Simulation summary

- PdSn2 [Pnnm]: DFT (r2SCAN) G 30 GPa, E 80 GPa